## (0 0 1) Al1 Mo4 S8 surface [I-4m2, no. 119], 4.8 Å film
r²SCAN results
ionization potential (IP): 5.04 eV

## ZnMoN2 [P63/mmc], (11-20) surface, 4.3 Å film
HISS results
ionization potential (IP): 4.89 eV

## As1 S1 Sb1 Sc2 Te5, two-dimensional crystal
LDA results
remark: doubtful
ionization potential (IP): 5.11 eV

## (1 1 0) MgSiO3 post-perovskite surface [Cmcm, no. 63], 10.3 Å film
PBEsol+D3(BJ) results
ionization potential (IP): 5.88 eV